r2SCAN meta-GGA gives Ir3Si7Sr (R-3c) an absorption of a small sphere in water (400 to 700 nm) of 6.9 μm²/μm³ and an absorption of a small sphere in water (700 to 1350 nm) of 4.0 μm²/μm³. r2SCAN meta-GGA gives Cu2RuSc8 (C2/m) an absorption of a small sphere in water (400 to 700 nm) of 16 μm²/μm³ and an absorption of a small sphere in water (700 to 1350 nm) of 5.2 μm²/μm³. r2SCAN meta-GGA predicts that GaYZn2 (Amm2) has an absorption of a small sphere in water (400 to 700 nm) of 11 μm²/μm³ and an absorption of a small sphere in water (700 to 1350 nm) of 4.4 μm²/μm³. r2SCAN meta-GGA predicts that AgGeS2 (Pmn21) has an absorption of a small sphere in water (400 to 700 nm) of 13 μm²/μm³ and an absorption of a small sphere in water (700 to 1350 nm) of 4.9 μm²/μm³. r2SCAN meta-GGA gives AlB4Cr3 (Pmmm) an absorption of a small sphere in water (400 to 700 nm) of 13 μm²/μm³ and an absorption of a small sphere in water (700 to 1350 nm) of 4.6 μm²/μm³. r2SCAN meta-GGA gives Ba2MgO6Sb (Fm-3m) an absorption of a small sphere in water (400 to 700 nm) of 0.89 μm²/μm³ and an absorption of a small sphere in water (700 to 1350 nm) of 13 μm²/μm³. r2SCAN meta-GGA predicts that Ti5Os2 (R-3m) has an absorption of a small sphere in water (400 to 700 nm) of 7.4 μm²/μm³ and an absorption of a small sphere in water (700 to 1350 nm) of 4.6 μm²/μm³. r2SCAN meta-GGA gives MgNi3Si6 (R-3m) an absorption of a small sphere in water (400 to 700 nm) of 11 μm²/μm³ and an absorption of a small sphere in water (700 to 1350 nm) of 8.7 μm²/μm³.